hydroxylated α-cristobalite SiO2(101) with 4.9 single silanols per nm², reaction Hf-O-H* + ZnEt2 → Hf-O-ZnEt* + C2H6 (next cycle's ligand exchange; following O-H* + HfCl4 → O-HfCl3* + HCl and then O-HfCl3* + H2O → O-HfCl2(OH)* + HCl and then O-HfCl2(OH)* + H2O → O-HfCl(OH)2* + HCl and then O-HfCl(OH)2* + H2O → O-Hf(OH)3* + HCl; the grafted Hf is bonded to one O and one OH of the surface), 1.63 nm² cell by transition-state theory on RPBE//r2SCAN+rVV10 (remark: r2SCAN+rVV10 missed its lab check on barriers) -> log10 of the gas-surface reaction rate in s⁻¹ per free site at a reactant gas pressure of 1 Torr and 100 °C -12.7, log10 of the gas-surface reaction rate in s⁻¹ per free site at a reactant gas pressure of 1 Torr and 200 °C -9.9, log10 of the gas-surface reaction rate in s⁻¹ per free site at a reactant gas pressure of 1 Torr and 300 °C -8.1, log10 of the gas-surface reaction rate in s⁻¹ per free site at a reactant gas pressure of 1 Torr and 400 °C -6.7
clean Si(001)-2x1 with its in-plane lattice constant changed by −1.5%, reaction AsH3(g) → AsH2* + H* (dissociative adsorption) at the two atoms of one dimer (bare Si and bare Si), 2.29 nm² cell by transition-state theory on RPBE//r2SCAN+rVV10 (remark: r2SCAN+rVV10 missed its lab check on barriers) -> log10 of the gas-surface reaction rate in s⁻¹ per free site at a reactant gas pressure of 1 Torr and 400 °C 1.0, log10 of the gas-surface reaction rate in s⁻¹ per free site at a reactant gas pressure of 1 Torr and 600 °C 1.4, log10 of the gas-surface reaction rate in s⁻¹ per free site at a reactant gas pressure of 1 Torr and 800 °C 1.7, log10 of the gas-surface reaction rate in s⁻¹ per free site at a reactant gas pressure of 1 Torr and 1000 °C 1.9, log10[k(400 °C)/s⁻¹], starting from the adsorbed state 9.0, log10[k(600 °C)/s⁻¹], starting from the adsorbed state 9.9
stepped silicon (001)-(2×1) surface, rebonded SB edge structure, all other surface sites capped by H, reaction Si2H6(g) → Si2H5* + H* (dissociative adsorption) at two neighbouring rebonded atoms at a step's foot (bare Ge and bare Ge), 4.73 nm² cell by transition-state theory on HSE06-D3(BJ)//r2SCAN+rVV10 (remark: r2SCAN+rVV10 missed its lab check on barriers) -> log10 of the gas-surface reaction rate in s⁻¹ per free site at a reactant gas pressure of 1 Torr and 600 °C 4.6, log10 of the gas-surface reaction rate in s⁻¹ per free site at a reactant gas pressure of 1 Torr and 800 °C 4.1, log10 of the gas-surface reaction rate in s⁻¹ per free site at a reactant gas pressure of 1 Torr and 1000 °C 3.8, log10[k(400 °C)/s⁻¹], starting from the adsorbed state 11.3, log10[k(600 °C)/s⁻¹], starting from the adsorbed state 11.4, log10[k(800 °C)/s⁻¹], starting from the adsorbed state 11.5